r2SCAN+rVV10 with HSE06 band edges predicts that Fm-3m Ir2P(100) on F-43m AlSb(100) (remark: this method failed a lab check: a barrier's change between two metals on one substrate) has an n-type barrier height of 1.01 eV and a p-type barrier height of 0.54 eV.